- bare Cu(111) slab, reaction Ru(tmm)(CO)3 → Ru(tmm)(CO)2* + CO* (Ru(tmm)(CO)3 = tricarbonyl(trimethylenemethane)ruthenium) at a full inhibitor layer of benzenethiol (bound by PhSH → C6H5S* + ½ H2; 5.4 per nm²), less one molecule per cell,, 1.48 nm² cell, gas at 10 Pa: transition-state theory on rev-vdW-DF2//r2SCAN+rVV10 (remark: not checked against measurements; a higher saddle may lie on the way; a lower path may exist; the inhibitors move aside, over an unknown barrier; the product can fall back, so it assumes a further step that takes 1 s; with estimated vibrations) log10 of the site-normalised net rate (s⁻¹) at 150 °C, parallel reactions not considered -54.9, log10 of the site-normalised net rate (s⁻¹) at 250 °C, parallel reactions not considered -46.9, log10 of the site-normalised net rate (s⁻¹) at 350 °C, parallel reactions not considered -41.5
- the aqueous cleavage of the Si-O bond of Si(OH)2F-OSi(OH)3 (a cluster model of SiO2) by H2F3⁻, 3 further explicit waters, etchant at 1 mol/L, associative path: ωB97M-V/C-PCM//B3LYP-D4 (remark: this method missed its lab check) product-complex free energy at 25 °C, referenced to the free reactants -12.4 kJ mol⁻¹
- one Nb atom on free-standing monolayer 1H-MoS2 with two neighbouring empty S columns: rev-vdW-DF2 on r2SCAN+rVV10 geometries (remark: not checked against measurements; leaving the opening costs more; a lower state that displaces an atom of the sheet isn't counted) cross-layer diffusion barrier from the global-minimum site 2.19 eV
- the reaction Al(N(CH3)2)3F* → Al(N(CH3)2)3* + F* on Al-terminated γ-TiAl(110): rev-vdW-DF2 r(Al···F) of the scissile bond in the transition structure 2.46 Å, TS imaginary mode frequency with a frozen slab (absolute value) 95 cm⁻¹, net Bader charge of the adsorbate at the transition state -1.60 e, ZPE correction to Ea,fwd -0.08 eV
- gas-phase dissociative ionization e⁻ + GeMe(SiH3) → GeMe⁺ + SiH3 + 2 e⁻: B2GP-PLYP-D3(BJ)//ωB97X-D3(BJ) (remark: not checked against measurements) 0 K thermochemical threshold energy 9.35 eV
- V_O near the orthorhombic Hf₀.₅Zr₀.₅O₂(100)/amorphous SiO₂ interface, 5.7 Å into the amorphous SiO2 from interface 1, at a site bonded to 2 Si: DFT (r2SCAN) (remark: one site in one model; a metastable level in HSE06; includes a wider rearrangement of the stack; not converged with the cell's size; the same calculation in HSE06 missed its lab check) defect charge transition energy (+2/+1) above the valence band edge of orthorhombic Hf₀.₅Zr₀.₅O₂ 2.53 eV, defect charge transition energy (+1/0) above the valence band edge of orthorhombic Hf₀.₅Zr₀.₅O₂ 2.39 eV
- polar orthorhombic (Pca21) ZrO2 with Y on 6.25% of the cation sites and compensating vacancies on 1.56% of the O sites, (001) film at -1% biaxial strain, one quasi-random Zr30Y2O63 cell, uniform polarization reversal through the tetragonal structure: DFT (LDA) (remark: the same calculation in r2SCAN+rVV10 missed its lab check; real films switch at far lower fields) theoretical intrinsic coercivity from the steepest slope of the polarization-reversal path, forward 7.9 MV/cm, homogeneous-switching coercive field from the path's steepest slope, backward 7.5 MV/cm
- H adatom overlayer on Al/Ir-terminated IrAl(110), 1.02 nm² cell: rev-vdW-DF2 Φ at 7.8 adsorbates per nm² 5.13 eV, Bader net charge per adsorbed species (mean) at 7.8/nm² -0.15 e, Φ at 11.7 adsorbates per nm² 4.78 eV, Bader net charge per adsorbed species (mean) at 11.7/nm² -0.18 e, Φ at 13.7 adsorbates per nm² 4.36 eV, Bader net charge per adsorbed species (mean) at 13.7/nm² -0.20 e
- F/Si(100)-(2×1) (1 ML, one F per dimer atom), C atom (bonded to H and 2 C; one of 3 alike) of intact adsorbed pyridine, coverage 0.85 per nm²: r2SCAN ΔSCF on r2SCAN+rVV10 geometries (remark: not checked against measurements; at best metastable, as a reacted form is lower) initial-state part of the C 1s shift (relative to C bonded to H and 2 C in gaseous pyridine, 1.39 and 1.39 Å from its heavy neighbours) 2.63 eV
- isolated neutral As–Ru atom pair, lowest electronic state found, relative to the separate atoms: scalar-relativistic CCSD(T) (remark: not checked against measurements) interaction energy ΔE_int at 0.45 Å 3062.5 eV, interaction energy ΔE_int at 0.5 Å 2196.5 eV, interaction energy ΔE_int at 0.6 Å 1160.1 eV, interaction energy ΔE_int at 0.7 Å 666.9 eV, interaction energy ΔE_int at 0.8 Å 408.4 eV, interaction energy ΔE_int at 0.9 Å 257.2 eV
- alpha-Ti, r2SCAN structure: LAK + Boltzmann transport with a constant relaxation time (remark: the same calculation in r2SCAN missed its lab check on Hall coefficients for a constant mean free path; the lattice has imaginary phonons at 295 K in one or more functionals) ordinary Hall effect (OHE) coefficient in a weak a-axis magnetic field at 295 K (negative for electrons) -1.72 ×10⁻¹⁰ m³/C, normal Hall coefficient at 295 K in a weak magnetic field parallel to c (negative for n-type conduction) 0.391 ×10⁻¹⁰ m³/C, directionally averaged low-field Hall coefficient R0 at T = 295 K -1.02 ×10⁻¹⁰ m³/C
- the gas-phase dissociative electron attachment e⁻ + SiCl2I → SiCl2 + I⁻: PBE0-D3(BJ)//ωB97X-D3(BJ) (remark: not checked against measurements) 0 K thermochemical threshold energy -1.35 eV